First-principles data

Task: estimate the r2SCAN+rVV10 result for C13H16N4O7 [P-1].
Answer: distance to the next valence band 0.27 eV

Q: What does r2SCAN+rVV10 give for CdIn2Se3S [P1]?
A: The distance to the next valence band is 0.00 eV.

Q: What does r2SCAN give for alpha-silver gallium oxide [R-3m, No. 166]?
A: The distance to the next valence band is 0.93 eV.

Q: What does r2SCAN give for CrN2 [P-6m2]?
A: The distance to the next valence band is 2.45 eV.

Task: estimate the r2SCAN+rVV10 result for trigonal W2MoSe2S4 [P3m1, No. 156].
Answer: distance to the next valence band 0.17 eV

Task: estimate the r2SCAN result for Sr2PH [P21/c].
Answer: distance to the next valence band 0.23 eV

Q: What does r2SCAN+rVV10 give for monoclinic BaAcGaS4 [P21/m, No. 11]?
A: The distance to the next valence band is 0.26 eV.

Task: estimate the r2SCAN result for trigonal SrGeTeO6 [P-31c, No. 163].
Answer: distance to the next valence band 0.00 eV

Q: What does r2SCAN+rVV10 give for NaScSn2F8 [P-1]?
A: The distance to the next valence band is 0.41 eV.

Task: estimate the r2SCAN result for monoclinic LaAs5 [P21/m, No. 11].
Answer: distance to the next valence band 0.36 eV

Q: What does r2SCAN+rVV10 give for trigonal TlPbBiCl6 [P-31c, No. 163]?
A: The distance to the next valence band is 0.41 eV.

Task: estimate the r2SCAN result for rhombohedral CsBe2AcF8 [R-3, No. 148].
Answer: distance to the next valence band 0.00 eV